First-principles data

r2SCAN+U+rVV10 gives triclinic BiF6Mn [P-1] (remark: the magnetic order is undecided) a highest magnetic moment on any atom of 3.32 μB, a magnetization of 0.45 T and an energy change from FM to the most stable non-FM ordering of 0.0 meV per magnetic atom.

r2SCAN+rVV10 predicts that MnAuNbS4 [P3m1] has a highest magnetic moment on any atom of 3.15 μB, a magnetization of 0.00 T, a spin polarization ratio at the Fermi energy (absolute value) of 0.00 % and an energy change from FM to the most stable non-FM ordering of -6 meV per magnetic atom.

DFT (r2SCAN) gives monoclinic Ge2MnRe [C2/m] a highest magnetic moment on any atom of 2.83 μB, a magnetization of 0.00 T, a spin polarization ratio at the Fermi energy (absolute value) of 0.00 % and an energy change from FM to the most stable non-FM ordering of -56 meV per magnetic atom.

DFT (r2SCAN) gives monoclinic FeGe3Mn3 [C2/m] a highest magnetic moment on any atom of 3.53 μB, a magnetization of 1.30 T, a spin polarization ratio at the Fermi energy (absolute value) of 16 % and an energy change from FM to the most stable non-FM ordering of 12 meV per magnetic atom.